formula & system & theory & remark & NQCC of ¹¹⁵In [MHz] \\
\hline
bixbyite In$_{2}$O$_{3}$ & N atom occupying an O lattice site adjacent to a Ga atom occupying an In lattice site (N$_\text{O}$–Ga$_\text{In}$), charge 0, spin 1/2, on the In site with 6 O at a mean 2.19 Å, about C1 symmetry, nucleus: In with 6 O at 2.13 to 2.23 Å, 4.19 Å from the atom with the most spin & PBEsol on HSE06 geometries & the sign means little, as η is near 1 & 102 \\